Within DFT-r2SCAN, a hexagonal V₃Zn₃Al(0001) slab (P6₃/m) (4.3 Å film) is found to have an average distance from each atom to its closest neighbor of 2.552 Å, a z_max − z_min of the slab's atomic positions of 2.716 Å and a separation of the closest pair of atoms of 2.441 Å.